DFT results

[DFT (LDA)] alpha-molybdenum diboride: density of states within about 0.4 eV of the Fermi energy = 0.501 states/eV per atom
[DFT-HSE06] monoclinic BiTi3 (C2, #5), neutral Ti self-interstitial (Ti_i), 32-atom supercell: density of states within about 0.4 eV of the Fermi energy = 0.665 states/eV per atom